Calculated properties

CoOsSiP7 (Pc) was studied in r2SCAN meta-GGA, where its shear modulus equals 113 GPa and its Young's modulus (Y) equals 268 GPa.

CaGdGaHfO6 (Pc) was studied in r2SCAN meta-GGA, where its shear modulus equals 88 GPa and its Young's modulus (Y) equals 229 GPa.

Within GGA-PBEsol, Ca3Cu4Si2 (Cmmm) is found to have a shear modulus of 29 GPa and a Young's modulus (Y) of 74 GPa.

Sr4Ir6O19 (I23) was studied in r2SCAN meta-GGA, where its shear modulus equals 37 GPa and its Young's modulus (Y) equals 100 GPa.

Within r2SCAN meta-GGA, NbO2 (P2_1/c) is found to have a shear modulus of 87 GPa and a Young's modulus (Y) of 232 GPa. In experiments on NbO2 (tetragonal, I41/a), the shear modulus is 97.7 GPa (298 K, Hill average from single-crystal constants, ultrasonic pulse).

Li3Cr2VO6 (C2/m) was studied in r2SCAN+U, where its shear modulus equals 82 GPa and its Young's modulus (Y) equals 205 GPa.

Within r2SCAN+rVV10, LaI2Br (Cmcm) is found to have a shear modulus of 7 GPa and a Young's modulus (Y) of 17 GPa.

NaLiWO4 (P4_122) was studied in r2SCAN meta-GGA, where its shear modulus equals 29 GPa and its Young's modulus (Y) equals 75 GPa.

Cr6C5 (C2/m) was studied in r2SCAN meta-GGA, where its shear modulus equals 123 GPa and its Young's modulus (Y) equals 305 GPa.

RbLi2Sc3O6 (P63/mmc) was studied in r2SCAN+rVV10, where its shear modulus equals 69 GPa and its Young's modulus (Y) equals 172 GPa.

SrGeO2 (P2_1/m) was studied in GGA-PBEsol, where its shear modulus equals 35 GPa and its Young's modulus (Y) equals 91 GPa.

Within r2SCAN meta-GGA, W2Sb (P4/nmm) is found to have a shear modulus of 50 GPa and a Young's modulus (Y) of 127 GPa.